First-principles data

According to r2SCAN, orthorhombic KNbO<sub>6</sub>SrTi (No. 31) has a D<sub>calc</sub> of 4.84 g/cm3 and a cohesive energy of the solid of 6.19 eV atom⁻¹.
According to r2SCAN+rVV10, LiGdBi (Pnma) has a D<sub>calc</sub> of 8.37 g/cm3, a decomposition energy ΔE<sub>d</sub> (compound minus competing phases) of -25 meV per atom, a cohesive energy of the solid of 3.66 eV atom⁻¹ and a density of states at the Fermi level of 0.15 per eV per atom.
According to r2SCAN, orthorhombic B<sub>2</sub>CaRu<sub>2</sub> (No. 70) has a D<sub>calc</sub> of 6.06 g/cm3, a cohesive energy of the solid of 5.81 eV atom⁻¹ and a density of states at the Fermi level of 0.51 per eV per atom.
At the PBE level, rhombohedral IInLi<sub>2</sub>O<sub>6</sub> (No. 146) shows a D<sub>calc</sub> of 5.28 g/cm3, a decomposition energy ΔE<sub>d</sub> (compound minus competing phases) of 33 meV per atom and a cohesive energy of the solid of 3.73 eV atom⁻¹.
According to r2SCAN+rVV10, RbOsO2F2 (P4/mmm) has a D<sub>calc</sub> of 6.36 g/cm3, a decomposition energy ΔE<sub>d</sub> (compound minus competing phases) of -24 meV per atom, a cohesive energy of the solid of 4.82 eV atom⁻¹ and a density of states at the Fermi level of 0.23 per eV per atom.
According to r2SCAN, tetragonal AlFe<sub>2</sub>Mn (No. 139) has a D<sub>calc</sub> of 6.35 g/cm3, a cohesive energy of the solid of 4.14 eV atom⁻¹ and a density of states at the Fermi level of 0.73 per eV per atom.
According to r2SCAN, monoclinic NiS<sub>8</sub>Zr<sub>4</sub> (No. 12) has a D<sub>calc</sub> of 4.07 g/cm3, a decomposition energy ΔE<sub>d</sub> (compound minus competing phases) of 12 meV per atom and a cohesive energy of the solid of 5.59 eV atom⁻¹.
At the r2SCAN level, orthorhombic CoCrO<sub>4</sub> (No. 63) shows a D<sub>calc</sub> of 4.17 g/cm3, a decomposition energy ΔE<sub>d</sub> (compound minus competing phases) of 18 meV per atom and a cohesive energy of the solid of 4.91 eV atom⁻¹. As measured, CoCrO4 (phase not stated) has a density of 4 g/cm³ (298 K).
According to r2SCAN, K2NiAs2 (Cmcm) has a D<sub>calc</sub> of 3.74 g/cm3, a decomposition energy ΔE<sub>d</sub> (compound minus competing phases) of 182 meV per atom, a cohesive energy of the solid of 2.77 eV atom⁻¹ and a density of states at the Fermi level of 0.43 per eV per atom.
At the r2SCAN level, monoclinic O<sub>5</sub>Y<sub>2</sub>Zr (No. 12) shows a D<sub>calc</sub> of 5.24 g/cm3 and a cohesive energy of the solid of 7.32 eV atom⁻¹.
At the r2SCAN level, rhombohedral Co<sub>7</sub>Mo<sub>6</sub> (No. 166) shows a D<sub>calc</sub> of 9.84 g/cm3, a decomposition energy ΔE<sub>d</sub> (compound minus competing phases) of 83 meV per atom, a cohesive energy of the solid of 5.06 eV atom⁻¹ and a density of states at the Fermi level of 0.85 per eV per atom.
According to r2SCAN, Li2SrCa2O4 (R-3m) has a D<sub>calc</sub> of 3.57 g/cm3, a decomposition energy ΔE<sub>d</sub> (compound minus competing phases) of 36 meV per atom and a cohesive energy of the solid of 4.99 eV atom⁻¹.
At the r2SCAN level, monoclinic BLiMgO<sub>3</sub> (No. 15) shows a D<sub>calc</sub> of 2.64 g/cm3, a decomposition energy ΔE<sub>d</sub> (compound minus competing phases) of -8 meV per atom and a cohesive energy of the solid of 5.71 eV atom⁻¹.
At the r2SCAN+rVV10 level, KGaSe2 (I-42d) shows a D<sub>calc</sub> of 3.95 g/cm3 and a cohesive energy of the solid of 3.42 eV atom⁻¹.
According to r2SCAN, orthorhombic B<sub>4</sub>TiY (No. 65) has a D<sub>calc</sub> of 4.70 g/cm3, a decomposition energy ΔE<sub>d</sub> (compound minus competing phases) of 121 meV per atom, a cohesive energy of the solid of 6.35 eV atom⁻¹ and a density of states at the Fermi level of 0.35 per eV per atom.
According to PBE, cubic Be<sub>2</sub>Re (No. 227) has a D<sub>calc</sub> of 11.48 g/cm3, a decomposition energy ΔE<sub>d</sub> (compound minus competing phases) of 11 meV per atom, a cohesive energy of the solid of 5.46 eV atom⁻¹ and a density of states at the Fermi level of 0.35 per eV per atom. Experiment gives Be2Re (P63/mmc) a density of 11.632 g/cm³ (X-ray density).
According to r2SCAN, trigonal Cl<sub>8</sub>Ni<sub>3</sub> (No. 164) has a D<sub>calc</sub> of 3.00 g/cm3, a decomposition energy ΔE<sub>d</sub> (compound minus competing phases) of 191 meV per atom and a cohesive energy of the solid of 2.92 eV atom⁻¹.
At the r2SCAN level, hexagonal GaPr<sub>2</sub> (No. 194) shows a D<sub>calc</sub> of 6.81 g/cm3, a decomposition energy ΔE<sub>d</sub> (compound minus competing phases) of 56 meV per atom and a density of states at the Fermi level of 1.23 per eV per atom.
At the PBE level, hcp Co (No. 194) shows a D<sub>calc</sub> of 9.01 g/cm3, a decomposition energy ΔE<sub>d</sub> (compound minus competing phases) of 0 meV per atom, a cohesive energy of the solid of 5.02 eV atom⁻¹ and a density of states at the Fermi level of 0.86 per eV per atom. As measured, Co (P63/mmc) has a density of 8.8 g/cm³ (hexagonal, 293 K) and a cohesive energy of 427 kJ/mol (0 K).
According to r2SCAN, rhombohedral Ni<sub>5</sub>Si<sub>2</sub>Te<sub>8</sub> (No. 166) has a D<sub>calc</sub> of 7.07 g/cm3, a decomposition energy ΔE<sub>d</sub> (compound minus competing phases) of 26 meV per atom, a cohesive energy of the solid of 3.62 eV atom⁻¹ and a density of states at the Fermi level of 0.51 per eV per atom.
At the r2SCAN level, SrBC2Cl (Ama2) shows a D<sub>calc</sub> of 3.09 g/cm3, a decomposition energy ΔE<sub>d</sub> (compound minus competing phases) of -29 meV per atom and a cohesive energy of the solid of 5.98 eV atom⁻¹.
At the r2SCAN+rVV10 level, triclinic C<sub>6</sub>ClFPb (No. 2) shows a D<sub>calc</sub> of 4.34 g/cm3, a decomposition energy ΔE<sub>d</sub> (compound minus competing phases) of 52 meV per atom, a cohesive energy of the solid of 6.37 eV atom⁻¹ and a density of states at the Fermi level of 0.00 per eV per atom.
At the r2SCAN level, rhombohedral BaF<sub>6</sub>Si (No. 148) shows a D<sub>calc</sub> of 4.47 g/cm3, a decomposition energy ΔE<sub>d</sub> (compound minus competing phases) of -159 meV per atom and a cohesive energy of the solid of 5.34 eV atom⁻¹. Experimentally, BaF6Si (R-3m) has a density of 4.3 g/cm³.
According to r2SCAN+rVV10, rhombohedral O<sub>3</sub>Te (No. 148) has a D<sub>calc</sub> of 5.31 g/cm3 and a cohesive energy of the solid of 3.70 eV atom⁻¹. As measured, O3Te (α) has a density of 5.08 g/cm³.
At the r2SCAN level, trigonal Ag<sub>2</sub>FeO<sub>8</sub>RbV<sub>2</sub> (No. 147) shows a D<sub>calc</sub> of 5.09 g/cm3, a decomposition energy ΔE<sub>d</sub> (compound minus competing phases) of -7 meV per atom and a cohesive energy of the solid of 5.00 eV atom⁻¹.
According to r2SCAN+U, monoclinic CoCuO<sub>5</sub>P (No. 15) has a D<sub>calc</sub> of 4.50 g/cm3.
At the r2SCAN level, orthorhombic GePt<sub>2</sub>Sc (No. 63) shows a D<sub>calc</sub> of 12.67 g/cm3, a decomposition energy ΔE<sub>d</sub> (compound minus competing phases) of -10 meV per atom, a cohesive energy of the solid of 5.86 eV atom⁻¹ and a density of states at the Fermi level of 0.28 per eV per atom.
At the PBE level, C40 NbSi<sub>2</sub> shows a D<sub>calc</sub> of 5.60 g/cm3, a decomposition energy ΔE<sub>d</sub> (compound minus competing phases) of -190 meV per atom, a cohesive energy of the solid of 5.93 eV atom⁻¹ and a density of states at the Fermi level of 0.39 per eV per atom. Experimentally, it has a density of 5.66 g/cm³ (C40).
According to r2SCAN, tetragonal Fe<sub>2</sub>GeMn<sub>2</sub> (No. 139) has a D<sub>calc</sub> of 7.60 g/cm3, a decomposition energy ΔE<sub>d</sub> (compound minus competing phases) of 130 meV per atom, a cohesive energy of the solid of 3.92 eV atom⁻¹ and a density of states at the Fermi level of 0.41 per eV per atom.
At the PBE level, VMnSi4 (P4/mmm) shows a D<sub>calc</sub> of 4.94 g/cm3, a decomposition energy ΔE<sub>d</sub> (compound minus competing phases) of 52 meV per atom, a cohesive energy of the solid of 4.97 eV atom⁻¹ and a density of states at the Fermi level of 0.39 per eV per atom.
At the r2SCAN+rVV10 level, RbIO3 (R3m) shows a D<sub>calc</sub> of 4.80 g/cm3, a decomposition energy ΔE<sub>d</sub> (compound minus competing phases) of -122 meV per atom and a cohesive energy of the solid of 3.23 eV atom⁻¹. Measurements on RbIO3 (R3m) find a density of 4.56 g/cm³.
At the r2SCAN level, hexagonal CaGe<sub>2</sub>Ni<sub>3</sub> (No. 191) shows a D<sub>calc</sub> of 6.73 g/cm3, a decomposition energy ΔE<sub>d</sub> (compound minus competing phases) of 41 meV per atom, a cohesive energy of the solid of 4.40 eV atom⁻¹ and a density of states at the Fermi level of 0.71 per eV per atom.